Formula & System & Method & Remark & Result \\
\hline
α-cristobalite SiO$_{2}$(101) slab bearing 4.9 single silanols (≡Si-OH) per square nanometer of surface & band of the symmetric Hf-C stretch of CH bonded to two C and Hf (mixed with the skeletal bend at Hf bonded to five C and three O; one mode per cell) at the reacting site before the step O-Hf(C5H5)(OH)2* + H2O → O-Hf(OH)3* + CpH (earlier: HfCp(NMe2)3 binds at O-H and loses NMe2 as HNMe2, then H2O replaces the grafted group's NMe2 with OH, releasing HNMe2 (twice)), computational cell 1.6 nm² in area & rev-vdW-DF2 & not checked against measurements; less sure, as it couples to atoms that were held & surface-normal component of the infrared intensity per cell 9.3 km/mol \\
β-Si3N4(0001) with 6.0 NH2 and 6.0 NH per nm² & band of the antisymmetric C-H stretch of CH3 bonded to C (2 modes per cell) at the reacting site after the step N-H* + Ru(EtCp)(dmpd) → N-Ru(EtCp)* + Hdmpd (dmpd = 2,4-dimethylpentadienyl), 1.5 nm² cell & PBEsol & not checked against measurements; the product may have lower forms; rough, from few k-points & per-cell infrared absorption intensity summed over x and y in the surface plane 39 km/mol \\
Si(100)-(2×1)-H phase with all dimers doubly occupied as H–Si–Si–H & band of the Si-H stretch of SiH bonded to three Si (the lower in wavenumber of 2 such; one mode per cell) at the reacting site after the step Si-H* + Mo(NtBu)2(NMe2)2 → Si-Mo(NtBu)2(NMe2)* + HNMe2, computational cell 1.2 nm² in area & r2SCAN+rVV10 & not checked against measurements; the product may have lower forms & surface-normal component of the infrared intensity per cell 15 km/mol \\
amorphous InGaZnO$_{4}$ with 6.9 OH/nm² & band of the scissor of SiH2 bonded to two O (mixed with the Si-O stretch of O bonded to Ga and Si; one mode per cell) at the reacting site after the step O-SiH3* + H2O → O-SiH2(OH)* + H2 (earlier: SiH3(NiPr2) binds at O-H and loses NiPr2 as HNiPr2), computational cell 1.2 nm² in area & PBEsol & not checked against measurements; one small patch, and a learned potential made the glass; the product may have lower forms; rough, from few k-points & per-cell infrared absorption intensity summed over x and y in the surface plane 420 km/mol \\